Simulation summary

* reaction IrCl(CO)3* → Ir(CO)3* + Cl* on Si-terminated IrSi(011) (axes b < a < c) precovered with 7.6 I per nm², 1.57 nm² cell: rev-vdW-DF2 (remark: the saddle has no imaginary mode on a rigid slab; the layer rearranges into a higher form than its reference, and a lower one may exist) r(Ir···Cl) of the scissile bond in the transition structure 2.74 angstrom, transition-state net Bader charge of the adsorbate -1.21 e, ZPVE correction to the forward barrier height -0.02 eV